Computed values

According to DFT (LDA), SnPbSi2Te6 (P312) (remark: doubtful: the cell and its end members may not have kept one structure) has a ΔE_mix vs. P-31m SnSiTe3 and P-31m PbSiTe3 of -5.088 meV/atom.